DFT results

[RPBE on rescaled rev-vdW-DF2 geometries] Mg_Ti defect at a depth of 1.0 Å in Si-terminated C49-TiSi2(021), a < c < b setting, Mg displaced off-site (remark: the same calculation in rev-vdW-DF2 missed its lab check on pure metals; the real surface would probably be partly covered by its own adatoms): energy to replace one titanium atom with magnesium using the elemental solids as reservoirs = 1.62 eV, segregation energy ΔE_seg referenced to a like site 4.5 Å beneath the surface (negative values favour this site) = -1.19 eV
[RPBE on rescaled rev-vdW-DF2 geometries] one iridium atom incorporated on the zirconium sublattice of ZrSi2 at 4.3 Å below the silicon-terminated (021) face, lattice constants c < a < b (remark: the same calculation in rev-vdW-DF2 missed its lab check on pure metals): energy to replace one zirconium atom with iridium using the elemental solids as reservoirs = 2.75 eV, segregation energy ΔE_seg referenced to a like site 4.6 Å beneath the surface (negative values favour this site) = 0.13 eV
[RPBE on rescaled rev-vdW-DF2 geometries] Mg in place of one Ti atom 3.1 Å below the Si/Ti-terminated TiSi(210) surface, axes b < c < a (remark: the same calculation in rev-vdW-DF2 missed its lab check on pure metals): energy to replace one titanium atom with magnesium using the elemental solids as reservoirs = 2.09 eV, segregation energy ΔE_seg referenced to a like site 5.1 Å beneath the surface (negative values favour this site) = -0.17 eV
[RPBE on rescaled rev-vdW-DF2 geometries] substitutional Sc replacing one N atom at a depth of 4.3 Å beneath the TiN(100) surface, Sc shifts off the site during geometry optimization (remark: the same calculation in rev-vdW-DF2 missed its lab check on pure metals): defect formation energy of substitutional Sc at N site, referenced to elemental solid Sc and gaseous NH3 minus 3/2 H2 = 9.29 eV